Computed values

- K2OsCl4Br2 [Imm2], at 2 GPa: DFT-HSE06 total magnetic moment per atom 0.22 Bohr magnetons per atom
- SrBaRu2O6 [Fm-3m]: AM05 (remark: doubtful) total magnetic moment per atom 0.34 Bohr magnetons per atom
- MnS2 [Pnnm], +1.5% strain applied along the [100] axis: AM05 total magnetic moment per atom 0.00 Bohr magnetons per atom
- TlBiCr2O6 [Pmm2], with the lattice vectors of TlBiMo2O6: TPSS total magnetic moment per atom 0.40 Bohr magnetons per atom
- MnNbAs2 [P-3m1]: DFT-r2SCAN total magnetic moment per atom 0.74 Bohr magnetons per atom
- Nb3VSe8 [P3m1]: DFT-PBE total magnetic moment per atom 0.08 Bohr magnetons per atom
- Fe4Co3Pt [Cmmm]: DFT (LDA) total magnetic moment per atom 2.11 Bohr magnetons per atom
- Sr2TiRuO6 [P4/mmm]: DFT-PBEsol (remark: doubtful) total magnetic moment per atom 0.07 Bohr magnetons per atom
- Eu2Cu6Si5 [I4/mmm]: PBE+U total magnetic moment per atom 0.00 Bohr magnetons per atom
- NiN6H12O4 [C2/m], +3.6% strain applied along the [010] axis: DFT (LDA) total magnetic moment per atom 0.09 Bohr magnetons per atom
- VZr2Se6 [P-3m1]: DFT-PBEsol total magnetic moment per atom 0.12 Bohr magnetons per atom
- Fe2SbCl, 2D sheet, with the lattice vectors of Fe2AsCl: DFT-PBEsol total magnetic moment per atom 1.23 Bohr magnetons per atom
- ZrFeH2 [Cmmm]: DFT-PBEsol total magnetic moment per atom 0.06 Bohr magnetons per atom
- K4CoNi3F12 [Im-3m]: PBE+U total magnetic moment per atom 0.05 Bohr magnetons per atom
- HfCr2N3 [I4/mmm]: DFT-r2SCAN total magnetic moment per atom 0.97 Bohr magnetons per atom
- Mn2NiAu [P4/mmm]: DFT-PBE total magnetic moment per atom 2.12 Bohr magnetons per atom